* 4-layer GaSe with AbbA BccB CbbC BaaB stacking, site order: bottom to top, uppercase = anion: r2SCAN+rVV10 (remark: not checked against measurements) mean electrostatic potential at the atomic positions in layer 2 referenced to that in layer 1 (bottom layer counted first) -10.9 mV, transferred electron density Δn from layer 1 (lower) to layer 2 (upper) 0.60 ×10¹² cm⁻², mean electrostatic potential at the atomic positions in layer 3 referenced to that in layer 2 (bottom layer counted first) 0.8 mV, transferred electron density Δn from layer 2 (lower) to layer 3 (upper) -0.04 ×10¹² cm⁻², mean electrostatic potential at the atomic positions in layer 4 referenced to that in layer 3 (bottom layer counted first) -25.4 mV, transferred electron density Δn from layer 3 (lower) to layer 4 (upper) 0.71 ×10¹² cm⁻²